r2SCAN gives orthorhombic Al<sub>3</sub>Au<sub>2</sub>HfNiZr<sub>2</sub> (Amm2) a ρλ product along the least favorable axis of 64.2 ×10⁻¹⁶ Ω m². r²SCAN+rVV10 gives orthorhombic BiInY<sub>2</sub> (Cmcm) a ρλ product along the least favorable axis of 79.9 ×10⁻¹⁶ Ω m². r2SCAN predicts that orthorhombic In (indium) (Fmmm) has a ρλ product along the least favorable axis of 8.51 ×10⁻¹⁶ Ω m². r2SCAN gives Zr5AuBi3 (P63/mcm) a ρλ product along the least favorable axis of 42.4 ×10⁻¹⁶ Ω m². r2SCAN gives hexagonal GaIn<sub>2</sub>La<sub>6</sub> (P-62m) a ρλ product along the least favorable axis of 52.0 ×10⁻¹⁶ Ω m² and a transport spin polarization P<sub>t</sub> of 68 %. r2SCAN gives Ca3Ni2Ga2 (Pbcm) a ρλ product along the least favorable axis of 74.3 ×10⁻¹⁶ Ω m². r2SCAN gives monoclinic CCe<sub>2</sub>Si<sub>2</sub>Tc<sub>2</sub> (C2/m) a ρλ product along the least favorable axis of 63.9 ×10⁻¹⁶ Ω m². r²SCAN+rVV10 predicts that rhombohedral La<sub>8</sub>NS<sub>3</sub>Se<sub>4</sub> (R-3m) has a ρλ product along the least favorable axis of 35.3 ×10⁻¹⁶ Ω m². r2SCAN gives tetragonal AuGe<sub>2</sub>Sc<sub>2</sub> (P4/mbm) a ρλ product along the least favorable axis of 18.4 ×10⁻¹⁶ Ω m². r2SCAN predicts that Y2Cu2Si3 (Cmcm) has a ρλ product along the least favorable axis of 68.8 ×10⁻¹⁶ Ω m². r2SCAN gives orthorhombic Al<sub>4</sub>La<sub>3</sub>Pt<sub>4</sub> (Immm) a ρλ product along the least favorable axis of 30.2 ×10⁻¹⁶ Ω m². r2SCAN gives tetragonal Cu<sub>4</sub>Zn (I4/m) a ρλ product along the least favorable axis of 6.82 ×10⁻¹⁶ Ω m². r²SCAN+rVV10 gives monoclinic ordered Ta<sub>0.5</sub>Nb<sub>0.5</sub>Se<sub>2</sub> (C2/m) a ρλ product along the least favorable axis of 36.9 ×10⁻¹⁶ Ω m². r2SCAN gives monoclinic Ag<sub>5</sub>AuZn<sub>4</sub> (C2/m) a ρλ product along the least favorable axis of 16.2 ×10⁻¹⁶ Ω m². r2SCAN gives tetragonal La<sub>2</sub>Pt<sub>4</sub>Si<sub>3</sub>Ti (P-4m2) a ρλ product along the least favorable axis of 43.5 ×10⁻¹⁶ Ω m². r2SCAN predicts that tetragonal Ni<sub>4</sub>Rh<sub>4</sub>Zn (I4/mmm) has a ρλ product along the least favorable axis of 11.7 ×10⁻¹⁶ Ω m² and a transport spin polarization P<sub>t</sub> of 61 %.